Computed values

When Ga1 Ni4 Y4 (C2/m, no. 12) is calculated with HSE, the density of states within about 0.4 eV of the Fermi energy is 0.614 states/eV per atom.
When Zr on the Hf site (site 1 of 2) in Hf5 N6 Ti1 (R32, no. 155) (1 in 20) is calculated with r²SCAN, the density of states within about 0.4 eV of the Fermi energy is 0.271 states/eV per atom.
When a neutral Sc monovacancy in Bi1 Sb2 Sc4 (I-42d, no. 122) (28-atom cell) is calculated with r2SCAN+SOC, the density of states within about 0.4 eV of the Fermi energy is 0.882 states/eV per atom.
When Ti substituting for Si in fluorite-type CoSi2 (Fm-3m) (1 in 16) is calculated with r²SCAN, the density of states within about 0.4 eV of the Fermi energy is 0.385 states/eV per atom.
When Ti on the Sc site (next to 1 Pd, 4 Rh and 3 Zn) in Pd1 Rh2 Sc4 Zn1 (R-3m, no. 166) (1 in 16) is calculated with r2SCAN+SOC, the density of states within about 0.4 eV of the Fermi energy is 0.586 states/eV per atom.
When CaYO4 (Cm) is calculated with GGA-PBEsol (remark: doubtful: the average over energy may be far from the value at the Fermi level itself, and can even change the other way), the density of states within about 0.4 eV of the Fermi energy is 0.836 states/eV per atom.
When TiTaIr2 (P4/mmm) is calculated with HSE, the density of states within about 0.4 eV of the Fermi energy is 0.317 states/eV per atom.
When As3 Sc5 (P6_3/mcm, no. 193) is calculated with r2SCAN+SOC, the density of states within about 0.4 eV of the Fermi energy is 0.711 states/eV per atom.